Computed values

(10-14) NiCl$_2$ surface, top Ni atom (originally bonded to 5 Cl) carrying 2 SCH3 (the surface has 2 Cl fewer), simulation cell with a 1.44 nm² cross-section parallel to the surface / r2SCAN+rVV10 / Bader charge of the Ni atom 1.01 e / Σq_Bader over the ligands -0.65 e / outward displacement of the Ni atom 0.05 angstrom / shortest nickel–surface bond length 2.35 angstrom / remaining back-bond count of the Ni atom to the surface 3